{"formula": "monoclinic Ba2CaUO6", "sg": "P2_1/c, #14", "xc": "GGA-PBE", "ΔH_f [eV/atom]": -3.13, "experimental value": "Ba2CaUO6 (perovskite type): formation enthalpy -3295.8 kJ/mol (298.15 K, solution calorimetry)"}
{"formula": "hexagonal ScCo3Si2", "sg": "P6/mmm, #191", "xc": "GGA-PBE", "ΔH_f [eV/atom]": -0.68}
{"formula": "tetragonal Rb4RhO5", "sg": "I4, #79", "xc": "r2SCAN meta-GGA", "ΔH_f [eV/atom]": -1.21}
{"formula": "TiVNiZn", "sg": "F-43m", "xc": "r2SCAN meta-GGA", "ΔH_f [eV/atom]": -0.25}
{"formula": "tetragonal Tm2WO6", "sg": "P4_2/mnm, #136", "xc": "GGA-PBE", "ΔH_f [eV/atom]": -3.02}
{"formula": "KInGe2O6", "sg": "C2/c", "xc": "r2SCAN meta-GGA", "ΔH_f [eV/atom]": -1.91}
{"formula": "monoclinic Hg2AuTe2I", "sg": "C2, #5", "xc": "r2SCAN+rVV10", "ΔH_f [eV/atom]": -0.09}
{"formula": "cubic Mg3MnO4", "sg": "Pm-3m, #221", "xc": "r2SCAN+rVV10", "ΔH_f [eV/atom]": -2.72}
{"formula": "hexagonal LiBeSb", "sg": "P6_3mc, #186", "xc": "GGA-PBE", "ΔH_f [eV/atom]": -0.26}
{"formula": "rhombohedral Bi2HgTe3", "sg": "R-3m, #166", "xc": "r2SCAN+rVV10", "ΔH_f [eV/atom]": -0.18}
{"formula": "PbSiF6", "sg": "P312", "xc": "GGA-PBE", "ΔH_f [eV/atom]": -2.88}
{"formula": "V6O13", "sg": "C2/m", "xc": "r2SCAN meta-GGA", "ΔH_f [eV/atom]": -2.59, "experimental value": "formation enthalpy -4456 kJ/mol (298 K)"}
{"formula": "tetragonal RaOs2O6", "sg": "P4_12_12, #92", "xc": "r2SCAN meta-GGA", "ΔH_f [eV/atom]": -1.65}
{"formula": "monoclinic Na4NiSbO6", "sg": "C2, #5", "xc": "r2SCAN+U", "ΔH_f [eV/atom]": -1.71}
{"formula": "alpha-GeTe", "sg": "R3m, #160", "xc": "optB88-vdW", "ΔH_f [eV/atom]": -0.11, "experimental value": "formation enthalpy -33.5 kJ/mol"}
{"formula": "KFeSi2O6", "sg": "Fdd2", "xc": "GGA-PBE", "ΔH_f [eV/atom]": -2.26}